{"formula": "underdense amorphous InGaZnO4 of density 5.53 g/cm³", "case": "O atom (bonded to 1 In and 3 Zn at 1.93 to 2.31 Å), defect-free, melt-quenched sample 5", "xc": "LAK on r2SCAN geometries", "remark": "such values missed their lab check; a learned potential made the glass", "quadrupole coupling C_Q of ¹⁷O [MHz]": 2.48}